orthorhombic Ti3Mn [Immm, No. 71], (013) surface, no spin by r2SCAN meta-GGA => electron work function 3.81 eV